DFT results

## AuZnSn2 (R3m)
r2SCAN results
mean Au Bader volume: 24.5 Å3
mean Zn Bader volume: 15.0 Å3
mean Sn Bader volume: 26.1 Å3